First-principles data

LiMg14SbO16 [No. 123] (biaxially strained by -0.75% in the (110) plane) was studied in GGA-PBEsol, where its strain energy equals 1.338 meV/atom and its average in-plane normal stress (+ tensile, − compressive) equals -2.623 GPa. Within GGA-PBEsol, MgZnW2O8 [P2] (+1% uniaxial strain along [001], other dimensions held) is found to have a strain energy of 0.780 meV/atom and a uniaxial tensile stress (negative in compression) of 2.765 GPa. Fe7Ni [P-6m2] (-1% uniaxial strain along [0001]) was studied in EAM (force field), where its strain energy equals 0.328 meV/atom and its uniaxial tensile stress (negative in compression) equals -0.796 GPa. ordered In0.6Al0.4As [No. 8] (biaxially strained by +0.75% in the (001) plane) was studied in GGA-PBEsol, where its strain energy equals 0.921 meV/atom and its average in-plane normal stress (+ tensile, − compressive) equals 0.758 GPa.